First-principles data

When Fe2AlSi [P21] is calculated with r²SCAN, the magnetic moment per atom is 0.81 μB/atom.

When Au1 Br3 Hg1 [Cm, #8] is calculated with r²SCAN+rVV10, the magnetic moment per atom is 0.00 μB/atom.

We ran r²SCAN+U+rVV10 on FeNbO2F4 [P-3] (remark: the magnetic order is undecided) and found that its magnetic moment per atom is 0.21 μB/atom.

When B1 Ir1 [P-6m2, #187] is calculated with r²SCAN, the magnetic moment per atom is 0.00 μB/atom.

When SbAs [Pnma] is calculated with r²SCAN+rVV10, the magnetic moment per atom is 0.00 μB/atom.

When Ba7 Ir5 Ni5 O30 Rb3 [R3m, #160] is calculated with r²SCAN, the magnetic moment per atom is 0.00 μB/atom.

When GaRuNbO6 [P312] is calculated with r²SCAN, the magnetic moment per atom is 0.00 μB/atom.

We ran r²SCAN+rVV10 on V2O5 [C2] and found that its magnetic moment per atom is 0.00 μB/atom.

When Al2 Fe1 Ta1 [Cmcm, #63] is calculated with r²SCAN, the magnetic moment per atom is 0.00 μB/atom.

When AgCuRhTiO4 [Pm] is calculated with r²SCAN+U, the magnetic moment per atom is 0.00 μB/atom.

We ran r²SCAN on Ga1 Nb1 O3 [P-1, #2] (remark: the magnetic order is undecided) and found that its magnetic moment per atom is 0.00 μB/atom.

We ran vdW-DF3-opt2 on Rh1 S3 Sb1 [R-3, #148] and found that its magnetic moment per atom is 0.00 μB/atom.